Simulation summary

r2SCAN+rVV10 predicts that C16H34Cu2N8O2PtS4 [P-1, No. 2] has an average volume of nitrogen atoms by Bader partitioning of 14.2 Å³, an average volume of hydrogen atoms by Bader partitioning of 6.1 Å³, an average volume of copper atoms by Bader partitioning of 10.9 Å³, an average volume of platinum atoms by Bader partitioning of 22.1 Å³, an average volume of carbon atoms by Bader partitioning of 8.9 Å³ and an average volume of oxygen atoms by Bader partitioning of 15.2 Å³.

r²SCAN gives Sr2BiMgO6 [P2_1/c, No. 14] an average volume of strontium atoms by Bader partitioning of 16.4 Å³, an average volume of bismuth atoms by Bader partitioning of 11.8 Å³, an average volume of magnesium atoms by Bader partitioning of 4.5 Å³ and an average volume of oxygen atoms by Bader partitioning of 14.4 Å³.

r2SCAN+rVV10 predicts that Rb2Mg2BiAs [P4mm, No. 99] has an average volume of rubidium atoms by Bader partitioning of 31.1 Å³, an average volume of magnesium atoms by Bader partitioning of 7.8 Å³, an average volume of bismuth atoms by Bader partitioning of 59.6 Å³ and an average volume of arsenic atoms by Bader partitioning of 52.1 Å³.

r²SCAN gives Fr3Am(PO4)2 [P-3m1, No. 164] an average volume of francium atoms by Bader partitioning of 36.5 Å³, an average volume of americium atoms by Bader partitioning of 18.2 Å³, an average volume of phosphorus atoms by Bader partitioning of 2.8 Å³ and an average volume of oxygen atoms by Bader partitioning of 16.7 Å³.

r²SCAN predicts that Cr4P3 [Cmcm, No. 63] has an average volume of chromium atoms by Bader partitioning of 10.2 Å³ and an average volume of phosphorus atoms by Bader partitioning of 18.1 Å³.

r²SCAN gives Pr5Sn3 [I4/mcm, No. 140] an average volume of praseodymium atoms by Bader partitioning of 26.4 Å³ and an average volume of tin atoms by Bader partitioning of 41.1 Å³.

r²SCAN predicts that RaPdTeO6 [P312, No. 149] has an average volume of radium atoms by Bader partitioning of 30.3 Å³, an average volume of palladium atoms by Bader partitioning of 11.2 Å³, an average volume of tellurium atoms by Bader partitioning of 8.8 Å³ and an average volume of oxygen atoms by Bader partitioning of 15.2 Å³.

r²SCAN gives NbPt8Ga2 [C2/m] an average volume of niobium atoms by Bader partitioning of 11.6 Å³, an average volume of platinum atoms by Bader partitioning of 17.1 Å³ and an average volume of gallium atoms by Bader partitioning of 10.2 Å³.

r2SCAN+rVV10 predicts that C11H10BrN3O [P-1, No. 2] has an average volume of carbon atoms by Bader partitioning of 9.9 Å³, an average volume of hydrogen atoms by Bader partitioning of 6.0 Å³, an average volume of oxygen atoms by Bader partitioning of 18.3 Å³, an average volume of nitrogen atoms by Bader partitioning of 12.3 Å³ and an average volume of bromine atoms by Bader partitioning of 35.1 Å³.

r2SCAN+U predicts that PuOBr [P4/nmm] has an average volume of plutonium atoms by Bader partitioning of 19.6 Å³, an average volume of oxygen atoms by Bader partitioning of 12.0 Å³ and an average volume of bromine atoms by Bader partitioning of 34.4 Å³.

r2SCAN+rVV10 predicts that CsThSe2Cl [P2_1/m, No. 11] has an average volume of cesium atoms by Bader partitioning of 38.5 Å³, an average volume of thorium atoms by Bader partitioning of 22.0 Å³, an average volume of selenium atoms by Bader partitioning of 39.9 Å³ and an average volume of chlorine atoms by Bader partitioning of 38.0 Å³.

r²SCAN predicts that SrMg [Pm-3m, No. 221] has an average volume of strontium atoms by Bader partitioning of 25.7 Å³ and an average volume of magnesium atoms by Bader partitioning of 48.2 Å³.